Relaxed structures from a DFT study of the ligand transfer F* + AlCl(CH3)2 → Cl* + AlF(CH3)2, which hands Cl to a top Sn atom (originally bonded to 5 O and 1 F) on fluorinated rutile SnO2(110), with 9.3 F per nm²

They can include metastable forms and reference structures, such as a clean host or a free molecule. Learned potentials proposed many of the starting structures, and made any amorphous part.

A slab (AlC2ClF24H6O84Sn48, net moment 0.2 μB), relaxed in r2SCAN+rVV10 with the first 78 atoms held:
166
Lattice="11.7086 0 0 4.0184 10.9974 0 0 0 30" pbc="T T F"
F 2.622 1.834 6.001
F 5.241 3.667 6.001
F 7.865 5.499 6.001
F 10.487 7.33 6.001
F 13.108 9.16 6
F 4.019 10.996 6
F 7.162 0.92 6.77
F 9.783 2.751 6.77
F 12.404 4.586 6.769
F 3.317 6.419 6.77
F 5.939 8.251 6.77
F 8.559 10.085 6.769
Sn 11.705 0.003 7.896
Sn 2.618 1.837 7.897
Sn 5.239 3.67 7.898
Sn 7.86 5.502 7.898
Sn 10.481 7.336 7.897
Sn 13.102 9.168 7.897
O 9.626 0.187 8.003
O 4.697 1.655 8.011
O 12.247 2.02 8.004
O 7.318 3.487 8.01
O 3.159 3.853 8.006
O 9.939 5.321 8.011
O 5.781 5.686 8.006
O 12.56 7.154 8.012
O 8.402 7.519 8.005
O 3.473 8.987 8.01
O 11.023 9.352 8.005
O 6.094 10.82 8.011
Sn 5.851 0.004 8.1
Sn 8.472 1.837 8.101
Sn 11.093 3.67 8.098
Sn 13.714 5.503 8.1
Sn 4.627 7.336 8.1
Sn 7.248 9.169 8.099
O 7.161 0.921 9.353
O 9.782 2.755 9.352
O 12.402 4.587 9.352
O 3.316 6.42 9.352
O 5.937 8.254 9.352
O 8.558 10.087 9.352
O 11.704 0.006 9.982
O 2.617 1.838 9.983
O 5.239 3.671 9.983
O 7.86 5.503 9.983
O 10.481 7.336 9.983
O 13.102 9.17 9.983
Sn 1.308 0.92 11.277
Sn 3.929 2.753 11.277
Sn 6.55 4.586 11.278
Sn 9.171 6.419 11.278
Sn 11.792 8.252 11.277
Sn 14.413 10.085 11.277
O 9.217 0.772 11.363
Sn 7.162 0.921 11.416
O 5.106 1.071 11.364
O 11.839 2.604 11.364
Sn 9.783 2.753 11.415
O 7.727 2.903 11.363
O 2.751 4.437 11.364
Sn 12.404 4.586 11.414
O 10.348 4.736 11.364
O 5.373 6.27 11.362
Sn 3.317 6.42 11.415
O 12.969 6.569 11.362
O 7.994 8.103 11.363
Sn 5.938 8.252 11.415
O 3.882 8.402 11.363
O 10.614 9.936 11.362
Sn 8.559 10.085 11.415
O 6.503 10.235 11.362
O 11.706 0.004 12.594
O 2.618 1.837 12.595
O 5.239 3.671 12.595
O 7.86 5.504 12.595
O 10.482 7.336 12.595
O 13.102 9.169 12.594
O 7.169 0.929 13.452
O 9.793 2.762 13.466
O 12.404 4.587 13.469
O 3.317 6.42 13.47
O 5.926 8.246 13.467
O 8.548 10.08 13.452
Sn 11.705 0.005 14.633
Sn 2.616 1.838 14.629
Sn 5.239 3.672 14.63
Sn 7.86 5.504 14.634
Sn 10.482 7.337 14.633
Sn 13.101 9.168 14.632
Sn 5.85 0.005 14.723
O 9.649 0.156 14.714
O 4.675 1.686 14.707
O 12.27 1.986 14.722
O 7.297 3.52 14.716
O 3.185 3.817 14.727
O 9.915 5.355 14.729
O 5.806 5.653 14.724
O 12.536 7.189 14.724
O 8.424 7.487 14.715
O 3.448 9.021 14.729
O 11.044 9.323 14.699
O 6.071 10.851 14.715
Sn 8.483 1.845 14.755
Sn 11.097 3.673 14.789
Sn 13.714 5.504 14.782
Sn 4.623 7.334 14.792
Sn 7.237 9.161 14.757
O 7.157 0.914 16.051
O 9.773 2.744 16.103
O 12.404 4.586 16.099
O 3.316 6.419 16.1
O 5.95 8.259 16.106
O 8.567 10.088 16.052
O 11.704 0.009 16.727
O 2.628 1.816 16.719
O 5.257 3.651 16.72
O 7.858 5.505 16.728
O 10.467 7.368 16.724
O 13.076 9.194 16.723
Sn 1.305 0.927 17.972
Sn 3.918 2.768 17.952
Sn 6.545 4.591 17.972
Sn 9.176 6.418 17.968
Sn 11.798 8.244 17.982
Sn 14.413 10.08 17.963
Sn 7.161 0.925 18.076
O 5.089 1.095 18.117
O 11.856 2.57 18.102
O 7.682 2.91 18.147
O 2.771 4.408 18.085
O 10.32 4.763 18.092
O 5.398 6.241 18.1
O 12.947 6.6 18.088
O 3.865 8.437 18.09
Sn 8.555 10.088 18.08
O 6.513 10.281 18.145
O 9.204 0.73 18.152
Sn 9.786 2.757 18.179
Sn 12.403 4.589 18.178
Sn 3.314 6.421 18.179
O 8.039 8.102 18.151
Sn 5.935 8.251 18.184
O 10.627 9.919 18.151
F 11.701 0.006 19.314
F 2.637 1.836 19.316
F 5.234 3.65 19.316
F 7.862 5.502 19.314
F 10.48 7.328 19.314
F 13.11 9.171 19.313
F 6.944 0.831 20.145
F 9.728 2.717 20.091
F 12.394 4.574 20.083
F 3.326 6.422 20.083
F 5.985 8.297 20.092
F 8.726 10.265 20.143
Al 9.919 10.94 21.307
H 4.635 2.056 21.911
Cl 11.057 9.274 21.905
H 9.498 0.961 22.027
C 4.985 1.177 22.461
H 8.321 2.297 22.559
C 8.73 1.308 22.7
H 4.107 0.709 22.914
H 5.618 1.535 23.275
H 8.416 0.695 23.53

A slab (AlC2ClF24H6O84Sn48), relaxed in r2SCAN+rVV10 with the first 78 atoms held:
166
Lattice="11.7086 0 0 4.0184 10.9974 0 0 0 30" pbc="T T F"
F 2.622 1.834 6.001
F 5.241 3.667 6.001
F 7.865 5.499 6.001
F 10.487 7.33 6.001
F 13.108 9.16 6
F 4.019 10.996 6
F 7.162 0.92 6.77
F 9.783 2.751 6.77
F 12.404 4.586 6.769
F 3.317 6.419 6.77
F 5.939 8.251 6.77
F 8.559 10.085 6.769
Sn 11.705 0.003 7.896
Sn 2.618 1.837 7.897
Sn 5.239 3.67 7.898
Sn 7.86 5.502 7.898
Sn 10.481 7.336 7.897
Sn 13.102 9.168 7.897
O 9.626 0.187 8.003
O 4.697 1.655 8.011
O 12.247 2.02 8.004
O 7.318 3.487 8.01
O 3.159 3.853 8.006
O 9.939 5.321 8.011
O 5.781 5.686 8.006
O 12.56 7.154 8.012
O 8.402 7.519 8.005
O 3.473 8.987 8.01
O 11.023 9.352 8.005
O 6.094 10.82 8.011
Sn 5.851 0.004 8.1
Sn 8.472 1.837 8.101
Sn 11.093 3.67 8.098
Sn 13.714 5.503 8.1
Sn 4.627 7.336 8.1
Sn 7.248 9.169 8.099
O 7.161 0.921 9.353
O 9.782 2.755 9.352
O 12.402 4.587 9.352
O 3.316 6.42 9.352
O 5.937 8.254 9.352
O 8.558 10.087 9.352
O 11.704 0.006 9.982
O 2.617 1.838 9.983
O 5.239 3.671 9.983
O 7.86 5.503 9.983
O 10.481 7.336 9.983
O 13.102 9.17 9.983
Sn 1.308 0.92 11.277
Sn 3.929 2.753 11.277
Sn 6.55 4.586 11.278
Sn 9.171 6.419 11.278
Sn 11.792 8.252 11.277
Sn 14.413 10.085 11.277
O 9.217 0.772 11.363
Sn 7.162 0.921 11.416
O 5.106 1.071 11.364
O 11.839 2.604 11.364
Sn 9.783 2.753 11.415
O 7.727 2.903 11.363
O 2.751 4.437 11.364
Sn 12.404 4.586 11.414
O 10.348 4.736 11.364
O 5.373 6.27 11.362
Sn 3.317 6.42 11.415
O 12.969 6.569 11.362
O 7.994 8.103 11.363
Sn 5.938 8.252 11.415
O 3.882 8.402 11.363
O 10.614 9.936 11.362
Sn 8.559 10.085 11.415
O 6.503 10.235 11.362
O 11.706 0.004 12.594
O 2.618 1.837 12.595
O 5.239 3.671 12.595
O 7.86 5.504 12.595
O 10.482 7.336 12.595
O 13.102 9.169 12.594
O 7.162 0.918 13.451
O 9.793 2.757 13.458
O 12.407 4.586 13.462
O 3.317 6.419 13.462
O 5.938 8.252 13.464
O 8.551 10.078 13.459
Sn 11.706 0.003 14.63
Sn 2.619 1.837 14.628
Sn 5.242 3.671 14.632
Sn 7.859 5.501 14.636
Sn 10.482 7.335 14.63
Sn 13.103 9.168 14.628
Sn 5.845 0 14.749
O 9.649 0.154 14.697
O 4.676 1.687 14.696
Sn 8.478 1.84 14.747
O 12.271 1.986 14.706
O 7.298 3.518 14.689
O 3.186 3.818 14.711
O 9.915 5.353 14.706
O 5.805 5.652 14.703
O 12.537 7.187 14.704
O 8.425 7.484 14.711
O 3.449 9.02 14.704
O 11.046 9.319 14.699
O 6.071 10.851 14.704
Sn 11.097 3.672 14.778
Sn 13.716 5.504 14.777
Sn 4.627 7.335 14.777
Sn 7.245 9.166 14.782
O 7.16 0.924 16.043
O 9.773 2.749 16.078
O 12.401 4.591 16.082
O 3.317 6.422 16.082
O 5.937 8.252 16.086
O 8.566 10.093 16.082
O 11.698 0.01 16.708
O 2.631 1.82 16.704
O 5.263 3.657 16.71
O 7.861 5.479 16.716
O 10.479 7.345 16.707
O 13.096 9.177 16.706
Sn 3.927 2.759 17.94
Sn 1.309 0.919 17.954
Sn 6.549 4.585 17.988
Sn 9.17 6.418 17.951
Sn 11.797 8.248 17.952
Sn 14.416 10.077 17.952
O 9.216 0.727 18.089
Sn 7.163 0.919 18.079
O 5.11 1.109 18.102
O 11.864 2.569 18.057
Sn 9.791 2.751 18.15
O 7.695 2.911 18.119
O 2.771 4.405 18.051
O 10.322 4.762 18.079
O 5.397 6.235 18.073
O 12.946 6.601 18.068
O 8.022 8.075 18.067
O 3.86 8.433 18.069
O 10.654 9.923 18.093
O 6.485 10.269 18.076
Sn 12.406 4.587 18.161
Sn 3.318 6.416 18.163
Sn 5.938 8.249 18.166
Sn 8.557 10.083 18.158
F 11.693 0.011 19.292
F 2.629 1.835 19.286
F 5.205 3.668 19.291
F 7.87 5.514 19.296
F 10.481 7.348 19.289
F 13.099 9.174 19.299
F 7.172 0.874 20.114
F 9.787 2.659 20.057
F 12.401 4.566 20.063
F 3.31 6.419 20.064
F 5.953 8.269 20.067
F 8.617 10.118 20.066
Al 7.332 1.394 21.848
Cl 7.14 3.513 21.775
H 9.828 1.125 21.888
H 13.064 10.536 22.241
H 4.87 0.948 22.25
C 9.049 0.609 22.452
H 9.832 10.457 22.59
C 5.757 0.538 22.734
H 9.173 0.776 23.522
H 5.792 0.805 23.79

A slab (AlC2ClF24H6O84Sn48, net moment 0.3 μB), relaxed in r2SCAN+rVV10 with the first 78 atoms held:
166
Lattice="11.7086 0 0 4.0184 10.9974 0 0 0 30" pbc="T T F"
F 2.622 1.834 6.001
F 5.241 3.667 6.001
F 7.865 5.499 6.001
F 10.487 7.33 6.001
F 13.108 9.16 6
F 4.019 10.996 6
F 7.162 0.92 6.77
F 9.783 2.751 6.77
F 12.404 4.586 6.769
F 3.317 6.419 6.77
F 5.939 8.251 6.77
F 8.559 10.085 6.769
Sn 11.705 0.003 7.896
Sn 2.618 1.837 7.897
Sn 5.239 3.67 7.898
Sn 7.86 5.502 7.898
Sn 10.481 7.336 7.897
Sn 13.102 9.168 7.897
O 9.626 0.187 8.003
O 4.697 1.655 8.011
O 12.247 2.02 8.004
O 7.318 3.487 8.01
O 3.159 3.853 8.006
O 9.939 5.321 8.011
O 5.781 5.686 8.006
O 12.56 7.154 8.012
O 8.402 7.519 8.005
O 3.473 8.987 8.01
O 11.023 9.352 8.005
O 6.094 10.82 8.011
Sn 5.851 0.004 8.1
Sn 8.472 1.837 8.101
Sn 11.093 3.67 8.098
Sn 13.714 5.503 8.1
Sn 4.627 7.336 8.1
Sn 7.248 9.169 8.099
O 7.161 0.921 9.353
O 9.782 2.755 9.352
O 12.402 4.587 9.352
O 3.316 6.42 9.352
O 5.937 8.254 9.352
O 8.558 10.087 9.352
O 11.704 0.006 9.982
O 2.617 1.838 9.983
O 5.239 3.671 9.983
O 7.86 5.503 9.983
O 10.481 7.336 9.983
O 13.102 9.17 9.983
Sn 1.308 0.92 11.277
Sn 3.929 2.753 11.277
Sn 6.55 4.586 11.278
Sn 9.171 6.419 11.278
Sn 11.792 8.252 11.277
Sn 14.413 10.085 11.277
O 9.217 0.772 11.363
Sn 7.162 0.921 11.416
O 5.106 1.071 11.364
O 11.839 2.604 11.364
Sn 9.783 2.753 11.415
O 7.727 2.903 11.363
O 2.751 4.437 11.364
Sn 12.404 4.586 11.414
O 10.348 4.736 11.364
O 5.373 6.27 11.362
Sn 3.317 6.42 11.415
O 12.969 6.569 11.362
O 7.994 8.103 11.363
Sn 5.938 8.252 11.415
O 3.882 8.402 11.363
O 10.614 9.936 11.362
Sn 8.559 10.085 11.415
O 6.503 10.235 11.362
O 11.706 0.004 12.594
O 2.618 1.837 12.595
O 5.239 3.671 12.595
O 7.86 5.504 12.595
O 10.482 7.336 12.595
O 13.102 9.169 12.594
O 7.154 0.913 13.452
O 9.793 2.759 13.452
O 12.415 4.594 13.466
O 3.316 6.42 13.47
O 5.937 8.252 13.47
O 8.549 10.077 13.466
Sn 11.707 0.004 14.628
Sn 2.619 1.837 14.633
Sn 5.24 3.671 14.633
Sn 7.86 5.503 14.633
Sn 10.481 7.335 14.633
Sn 13.102 9.167 14.629
O 9.648 0.156 14.705
O 4.675 1.686 14.714
Sn 8.473 1.837 14.723
O 12.271 1.989 14.714
O 7.298 3.517 14.7
O 3.185 3.818 14.727
O 9.917 5.353 14.714
O 5.806 5.65 14.723
O 12.536 7.187 14.723
O 8.426 7.484 14.726
O 3.448 9.022 14.726
O 11.045 9.319 14.714
O 6.072 10.853 14.722
Sn 11.105 3.678 14.756
Sn 13.718 5.505 14.79
Sn 4.627 7.336 14.782
Sn 7.244 9.166 14.788
Sn 9.858 10.994 14.755
O 7.167 0.926 16.05
O 9.775 2.752 16.051
O 12.392 4.58 16.104
O 3.317 6.419 16.099
O 5.939 8.252 16.1
O 8.569 10.094 16.102
O 11.695 0.026 16.718
O 2.62 1.834 16.726
O 5.264 3.647 16.724
O 7.873 5.474 16.725
O 10.48 7.335 16.726
O 13.084 9.189 16.718
Sn 1.309 0.916 17.971
Sn 3.929 2.76 17.965
Sn 6.543 4.595 17.98
Sn 9.165 6.421 17.969
Sn 11.796 8.248 17.969
Sn 14.423 10.072 17.95
O 9.236 0.748 18.113
Sn 7.164 0.916 18.076
O 11.828 2.56 18.142
Sn 9.785 2.753 18.077
O 7.713 2.919 18.147
O 2.768 4.403 18.091
O 10.303 4.738 18.146
O 5.394 6.239 18.089
O 12.943 6.598 18.096
O 8.021 8.077 18.1
O 3.861 8.431 18.08
O 10.658 9.929 18.145
O 6.486 10.27 18.099
O 5.12 1.113 18.152
Sn 12.407 4.589 18.182
Sn 3.318 6.418 18.177
Sn 5.937 8.251 18.178
Sn 8.555 10.084 18.177
F 11.687 0.007 19.314
F 2.62 1.837 19.313
F 5.235 3.669 19.314
F 7.862 5.505 19.315
F 10.482 7.337 19.313
F 13.105 9.189 19.314
F 7.395 0.994 20.144
F 9.611 2.584 20.136
F 12.356 4.546 20.09
F 3.301 6.423 20.081
F 5.938 8.272 20.083
F 8.61 10.129 20.092
Al 8.457 1.858 21.312
H 13.631 10.665 21.886
H 5.199 0.281 22.042
Cl 7.306 3.491 21.97
C 9.468 0.627 22.392
H 10.461 1.035 22.599
C 5.955 0.219 22.809
H 10.609 10.345 22.854
H 8.996 0.419 23.354
H 6.042 0.989 23.561

A slab (AlC2ClF24H6O84Sn48), relaxed in r2SCAN+rVV10 with the first 78 atoms held:
166
Lattice="11.7086 0 0 4.0184 10.9974 0 0 0 30" pbc="T T F"
F 2.622 1.834 6.001
F 5.241 3.667 6.001
F 7.865 5.499 6.001
F 10.487 7.33 6.001
F 13.108 9.16 6
F 4.019 10.996 6
F 7.162 0.92 6.77
F 9.783 2.751 6.77
F 12.404 4.586 6.769
F 3.317 6.419 6.77
F 5.939 8.251 6.77
F 8.559 10.085 6.769
Sn 11.705 0.003 7.896
Sn 2.618 1.837 7.897
Sn 5.239 3.67 7.898
Sn 7.86 5.502 7.898
Sn 10.481 7.336 7.897
Sn 13.102 9.168 7.897
O 9.626 0.187 8.003
O 4.697 1.655 8.011
O 12.247 2.02 8.004
O 7.318 3.487 8.01
O 3.159 3.853 8.006
O 9.939 5.321 8.011
O 5.781 5.686 8.006
O 12.56 7.154 8.012
O 8.402 7.519 8.005
O 3.473 8.987 8.01
O 11.023 9.352 8.005
O 6.094 10.82 8.011
Sn 5.851 0.004 8.1
Sn 8.472 1.837 8.101
Sn 11.093 3.67 8.098
Sn 13.714 5.503 8.1
Sn 4.627 7.336 8.1
Sn 7.248 9.169 8.099
O 7.161 0.921 9.353
O 9.782 2.755 9.352
O 12.402 4.587 9.352
O 3.316 6.42 9.352
O 5.937 8.254 9.352
O 8.558 10.087 9.352
O 11.704 0.006 9.982
O 2.617 1.838 9.983
O 5.239 3.671 9.983
O 7.86 5.503 9.983
O 10.481 7.336 9.983
O 13.102 9.17 9.983
Sn 1.308 0.92 11.277
Sn 3.929 2.753 11.277
Sn 6.55 4.586 11.278
Sn 9.171 6.419 11.278
Sn 11.792 8.252 11.277
Sn 14.413 10.085 11.277
O 9.217 0.772 11.363
Sn 7.162 0.921 11.416
O 5.106 1.071 11.364
O 11.839 2.604 11.364
Sn 9.783 2.753 11.415
O 7.727 2.903 11.363
O 2.751 4.437 11.364
Sn 12.404 4.586 11.414
O 10.348 4.736 11.364
O 5.373 6.27 11.362
Sn 3.317 6.42 11.415
O 12.969 6.569 11.362
O 7.994 8.103 11.363
Sn 5.938 8.252 11.415
O 3.882 8.402 11.363
O 10.614 9.936 11.362
Sn 8.559 10.085 11.415
O 6.503 10.235 11.362
O 11.706 0.004 12.594
O 2.618 1.837 12.595
O 5.239 3.671 12.595
O 7.86 5.504 12.595
O 10.482 7.336 12.595
O 13.102 9.169 12.594
O 7.161 0.919 13.453
O 9.791 2.758 13.458
O 12.406 4.587 13.462
O 3.317 6.419 13.462
O 5.938 8.251 13.463
O 8.552 10.079 13.46
Sn 11.706 0.004 14.63
Sn 2.618 1.837 14.631
Sn 5.24 3.67 14.63
Sn 7.86 5.503 14.632
Sn 10.482 7.336 14.631
Sn 13.103 9.168 14.629
O 9.648 0.155 14.697
O 4.675 1.686 14.697
Sn 8.477 1.84 14.748
O 12.271 1.987 14.707
O 7.297 3.519 14.695
O 3.185 3.818 14.709
O 9.917 5.354 14.705
O 5.806 5.65 14.709
O 12.537 7.188 14.705
O 8.426 7.485 14.71
O 3.449 9.021 14.706
O 11.046 9.32 14.699
O 6.071 10.852 14.706
Sn 5.846 0 14.753
Sn 11.098 3.673 14.776
Sn 13.716 5.503 14.777
Sn 4.627 7.335 14.776
Sn 7.246 9.167 14.782
O 7.161 0.925 16.05
O 9.773 2.749 16.078
O 12.402 4.588 16.084
O 3.316 6.42 16.081
O 5.936 8.253 16.083
O 8.567 10.093 16.084
O 11.694 0.015 16.709
O 2.631 1.824 16.708
O 5.253 3.652 16.709
O 7.869 5.482 16.71
O 10.479 7.347 16.71
O 13.094 9.18 16.708
Sn 1.309 0.919 17.955
Sn 3.928 2.756 17.954
Sn 6.547 4.589 17.958
Sn 9.172 6.419 17.955
Sn 11.797 8.25 17.957
Sn 14.415 10.079 17.953
O 9.218 0.732 18.1
Sn 7.163 0.92 18.092
O 5.111 1.11 18.111
O 11.861 2.569 18.066
Sn 9.79 2.754 18.145
O 7.693 2.915 18.119
O 2.775 4.403 18.06
O 10.323 4.764 18.076
O 5.396 6.235 18.062
O 12.948 6.602 18.069
O 8.018 8.069 18.063
O 3.858 8.433 18.066
O 10.656 9.925 18.102
O 6.481 10.267 18.067
Sn 12.408 4.588 18.163
Sn 3.318 6.418 18.161
Sn 5.937 8.25 18.164
Sn 8.556 10.081 18.159
F 11.692 0.01 19.293
F 2.625 1.834 19.291
F 5.235 3.669 19.3
F 7.863 5.494 19.296
F 10.482 7.345 19.292
F 13.102 9.175 19.302
F 7.195 0.907 20.128
F 9.763 2.708 20.058
F 12.393 4.571 20.065
F 3.323 6.409 20.063
F 5.941 8.258 20.064
F 8.591 10.096 20.059
H 8.047 3.712 21.374
H 6.258 3.558 21.64
H 9.946 1.104 21.881
Al 7.387 1.316 21.898
C 7.256 3.299 21.999
H 13.161 10.494 22.072
C 9.164 0.542 22.385
Cl 5.768 0.325 22.831
H 7.374 3.619 23.033
H 9.254 0.613 23.469

A slab (AlC2ClF24H6O84Sn48), relaxed in r2SCAN+rVV10 with the first 78 atoms held:
166
Lattice="11.7086 0 0 4.0184 10.9974 0 0 0 30" pbc="T T F"
F 2.622 1.834 6.001
F 5.241 3.667 6.001
F 7.865 5.499 6.001
F 10.487 7.33 6.001
F 13.108 9.16 6
F 4.019 10.996 6
F 7.162 0.92 6.77
F 9.783 2.751 6.77
F 12.404 4.586 6.769
F 3.317 6.419 6.77
F 5.939 8.251 6.77
F 8.559 10.085 6.769
Sn 11.705 0.003 7.896
Sn 2.618 1.837 7.897
Sn 5.239 3.67 7.898
Sn 7.86 5.502 7.898
Sn 10.481 7.336 7.897
Sn 13.102 9.168 7.897
O 9.626 0.187 8.003
O 4.697 1.655 8.011
O 12.247 2.02 8.004
O 7.318 3.487 8.01
O 3.159 3.853 8.006
O 9.939 5.321 8.011
O 5.781 5.686 8.006
O 12.56 7.154 8.012
O 8.402 7.519 8.005
O 3.473 8.987 8.01
O 11.023 9.352 8.005
O 6.094 10.82 8.011
Sn 5.851 0.004 8.1
Sn 8.472 1.837 8.101
Sn 11.093 3.67 8.098
Sn 13.714 5.503 8.1
Sn 4.627 7.336 8.1
Sn 7.248 9.169 8.099
O 7.161 0.921 9.353
O 9.782 2.755 9.352
O 12.402 4.587 9.352
O 3.316 6.42 9.352
O 5.937 8.254 9.352
O 8.558 10.087 9.352
O 11.704 0.006 9.982
O 2.617 1.838 9.983
O 5.239 3.671 9.983
O 7.86 5.503 9.983
O 10.481 7.336 9.983
O 13.102 9.17 9.983
Sn 1.308 0.92 11.277
Sn 3.929 2.753 11.277
Sn 6.55 4.586 11.278
Sn 9.171 6.419 11.278
Sn 11.792 8.252 11.277
Sn 14.413 10.085 11.277
O 9.217 0.772 11.363
Sn 7.162 0.921 11.416
O 5.106 1.071 11.364
O 11.839 2.604 11.364
Sn 9.783 2.753 11.415
O 7.727 2.903 11.363
O 2.751 4.437 11.364
Sn 12.404 4.586 11.414
O 10.348 4.736 11.364
O 5.373 6.27 11.362
Sn 3.317 6.42 11.415
O 12.969 6.569 11.362
O 7.994 8.103 11.363
Sn 5.938 8.252 11.415
O 3.882 8.402 11.363
O 10.614 9.936 11.362
Sn 8.559 10.085 11.415
O 6.503 10.235 11.362
O 11.706 0.004 12.594
O 2.618 1.837 12.595
O 5.239 3.671 12.595
O 7.86 5.504 12.595
O 10.482 7.336 12.595
O 13.102 9.169 12.594
O 7.152 0.916 13.458
O 9.782 2.756 13.451
O 12.412 4.593 13.459
O 3.317 6.419 13.463
O 5.938 8.252 13.462
O 8.557 10.085 13.463
Sn 11.703 0.003 14.632
Sn 2.617 1.838 14.628
Sn 5.239 3.671 14.631
Sn 7.86 5.504 14.629
Sn 10.482 7.337 14.63
Sn 13.104 9.17 14.635
O 9.647 0.156 14.689
O 4.673 1.688 14.706
Sn 8.466 1.834 14.746
O 12.269 1.987 14.697
O 7.296 3.52 14.697
Sn 11.1 3.675 14.749
O 3.183 3.82 14.705
O 9.917 5.353 14.698
O 5.805 5.651 14.705
O 12.538 7.188 14.71
O 8.427 7.484 14.705
O 3.449 9.02 14.702
O 11.048 9.319 14.707
O 6.068 10.854 14.711
Sn 5.847 0.002 14.779
Sn 13.718 5.506 14.781
Sn 4.628 7.336 14.776
Sn 7.247 9.168 14.777
O 9.784 2.751 16.043
O 7.172 0.926 16.078
O 12.396 4.579 16.081
O 3.317 6.421 16.085
O 5.937 8.251 16.081
O 8.562 10.082 16.082
O 11.682 0.015 16.71
O 2.606 1.852 16.704
O 5.249 3.663 16.708
O 7.868 5.492 16.706
O 10.486 7.325 16.708
O 13.103 9.191 16.716
Sn 1.309 0.915 17.94
Sn 3.927 2.755 17.954
Sn 6.548 4.593 17.953
Sn 9.167 6.423 17.952
Sn 11.793 8.253 17.951
Sn 14.415 10.086 17.988
O 9.25 0.762 18.117
O 5.081 1.105 18.057
O 11.836 2.565 18.098
Sn 9.783 2.755 18.079
O 7.73 2.946 18.093
O 2.77 4.402 18.073
O 10.31 4.749 18.094
O 5.395 6.238 18.065
O 12.943 6.596 18.069
O 8.018 8.07 18.064
O 3.859 8.436 18.076
O 10.642 9.909 18.077
O 6.483 10.266 18.054
Sn 7.154 0.922 18.15
Sn 12.407 4.588 18.158
Sn 3.317 6.422 18.165
Sn 5.938 8.253 18.163
Sn 8.557 10.084 18.162
F 0.028 0.01 19.292
F 2.606 1.84 19.286
F 5.25 3.663 19.293
F 7.865 5.498 19.299
F 10.482 7.324 19.29
F 13.093 9.156 19.296
F 7.153 1.012 20.057
F 9.788 2.793 20.113
F 12.35 4.549 20.066
F 3.308 6.399 20.066
F 5.955 8.239 20.064
F 8.566 10.104 20.063
Cl 9.751 0.148 21.769
Al 9.604 2.27 21.844
H 7.131 2.662 21.816
H 12.084 2.623 22.245
H 7.967 4.186 22.29
C 7.913 3.106 22.437
H 11.192 4.144 22.595
C 11.214 3.064 22.732
H 7.732 2.886 23.489
H 11.167 2.789 23.785
